Computed values

DLPNO-CCSD(T)/CBS//B3LYP-D4 plus ωB97M-V/SMD solvation predicts that the aq. reaction producing Si(OH)₃(ONH₂) + SiH₄ from NH₂OH + Si(OH)₃(SiH₃) (1 M in pure H2O, no dissociation, no explicit solvent waters) (remark: checked against only a few measurements) has a ΔG of reaction (25 °C) of -112.9 kJ/mol.